Computed values

r2SCAN predicts that Si13C (Imm2) has a formation energy from the elements of 0.09 eV atom⁻¹. HSE06 predicts that Ca6VS7O (I4mm) (remark: doubtful: it includes the strain energy of another functional's geometry) has a formation energy from the elements of -2.13 eV atom⁻¹. PBEsol gives Ag8CuIn5 (P3m1) a formation energy from the elements of 0.08 eV atom⁻¹. HSE06 predicts that YCuSe2 (P3m1) has a formation energy from the elements of -1.47 eV atom⁻¹. HSE06 gives AgCuGa2Te2Se2 (C2) a formation energy from the elements of -0.49 eV atom⁻¹. HSE06 gives LaCoAl (Pbcm) (remark: doubtful: it includes the strain energy of another functional's geometry) a formation energy from the elements of -0.15 eV atom⁻¹. BEEF-vdW predicts that MgHgZn4Te6 (P3m1) has a formation energy from the elements of -0.45 eV atom⁻¹. LDA gives Ti2SnS6 (P-31m) a formation energy from the elements of -1.11 eV atom⁻¹. MACE-MPA-0 (machine-learned potential) gives LaIr2B2C (I4/mmm) a formation energy from the elements of -0.60 eV atom⁻¹. SevenNet-l3i5 (machine-learned potential) gives Hf5ZrC4N2 (C2/m) a formation energy from the elements of -1.30 eV atom⁻¹. PBEsol gives ZrSnO4 (Pmma) a formation energy from the elements of -2.59 eV atom⁻¹. PET-OMat-S (machine-learned potential) predicts that Al2PSb (I-42d) has a formation energy from the elements of -0.36 eV atom⁻¹.